Calculated properties

Formula & Case & Theory & Remark & Result \\
\hline
hydroxylated (101) surface of α-cristobalite SiO2, 4.9 OH nm⁻², all single silanols & reaction O-WCl4* + H2S → O-WCl3(SH)* + HCl (co-reactant's ligand exchange; following O-H* + WCl5 → O-WCl4* + HCl; the grafted W is bonded to one O and one OH of the surface), 1.63 nm² supercell & transition-state theory on rev-vdW-DF2//r²SCAN+rVV10 & r2SCAN+rVV10 missed its lab check on barriers; the products lie above the transition state; the saddle may be that of another motion & log₁₀ of the rate of crossing the barrier from the gas, per free site, in s⁻¹, at p = 1 Torr and T = 100 °C 3.0; log₁₀ of the rate of crossing the barrier from the gas, per free site, in s⁻¹, at p = 1 Torr and T = 200 °C 2.9; log₁₀ of the rate of crossing the barrier from the gas, per free site, in s⁻¹, at p = 1 Torr and T = 300 °C 2.9; log₁₀ of the rate of crossing the barrier from the gas, per free site, in s⁻¹, at p = 1 Torr and T = 400 °C 2.9; log10 of the rate constant in s⁻¹ from the adsorbed state at 100 °C 3.5; log10 of the rate constant in s⁻¹ from the adsorbed state at 200 °C 5.5 \\
H/Ge(111) at a coverage of one H on every top-layer Ge atom & etch step (*Ge)GeCl3 + H2O(g) → *GeH + GeCl3(OH)(g) (H2O breaking the last Ge-Ge back bond), cell area 1.25 nm² & transition-state theory on HSE06-D3(BJ)//r²SCAN+rVV10 with a ωB97M-V cluster correction & r2SCAN+rVV10 missed its lab check on barriers & base-10 logarithm of the reaction rate in s⁻¹ per unoccupied site, starting from the gaseous reactant at 1 Torr and 25 °C -36.1; base-10 logarithm of the reaction rate in s⁻¹ per unoccupied site, starting from the gaseous reactant at 1 Torr and 250 °C -19.6; base-10 logarithm of the reaction rate in s⁻¹ per unoccupied site, starting from the gaseous reactant at 1 Torr and 600 °C -10.7; log10 of the rate constant in s⁻¹ for reaction from the adsorbed state at 25 °C -30.5; log10 of the rate constant in s⁻¹ for reaction from the adsorbed state at 250 °C -12.8 \\
β-Si3N4(0001) with 6.0 NH2 and 6.0 NH per nm² & reaction N-H* + SiH3Cl → N-SiH3* + HCl (first ligand exchange), 1.50 nm² cell & transition-state theory on HSE06-D3(BJ)//r²SCAN+rVV10 with a ωB97M-V cluster correction & r2SCAN+rVV10 missed its lab check on barriers; the products lie above the transition state & base-10 logarithm of the forward reaction rate (s⁻¹ per vacant site) for the gaseous reactant at 1 Torr and 100 °C 0.0; base-10 logarithm of the forward reaction rate (s⁻¹ per vacant site) for the gaseous reactant at 1 Torr and 200 °C 0.2; base-10 logarithm of the forward reaction rate (s⁻¹ per vacant site) for the gaseous reactant at 1 Torr and 300 °C 0.4; base-10 logarithm of the forward reaction rate (s⁻¹ per vacant site) for the gaseous reactant at 1 Torr and 400 °C 0.5 \\
Si(100)-(2×1):H with one H per dimer atom & etch step (*Si)2(*SiH)Si• + HCl(g) → (*Si)2(*SiH)SiCl + H(g) (the dangling bond taking Cl from HCl), cell area 1.18 nm² & transition-state theory on HSE06-D3(BJ)//r²SCAN+rVV10 & this method missed its lab check on barriers; semilocal DFT tends to lower or remove radicals' barriers & base-10 logarithm of the reaction rate in s⁻¹ per unoccupied site, starting from the gaseous reactant at 1 Torr and 25 °C -5.2; base-10 logarithm of the reaction rate in s⁻¹ per unoccupied site, starting from the gaseous reactant at 1 Torr and 250 °C -1.3; base-10 logarithm of the reaction rate in s⁻¹ per unoccupied site, starting from the gaseous reactant at 1 Torr and 600 °C 1.1; log10 of the rate constant in s⁻¹ for reaction from the adsorbed state at 25 °C -0.4; log10 of the rate constant in s⁻¹ for reaction from the adsorbed state at 250 °C 5.4; log10 of the rate constant in s⁻¹ for reaction from the adsorbed state at 600 °C 8.5 \\